Crystal & Space group & Functional & Result \\
\hline
nickel monosulfide & P63/m & r2SCAN & net spin moment 0.00 μB/atom \\
barium tetrafluorobromate & I-4 & r2SCAN & bulk modulus B 20 GPa \\
Ni4Y2GeSb3 & P-4m2 & r2SCAN & Fermi-level DOS including spin-orbit effects 0.45 per eV per atom \\
Ga3Ir4Sr2Ge & P-4m2 & r2SCAN & modulus of rigidity 38.6 GPa; elastic modulus 105 GPa; Poisson's ratio 0.36; ρ 10.7 g/cm^3; hydrostatic bulk modulus 123 GPa; elastic anisotropy (universal index) 0.21 \\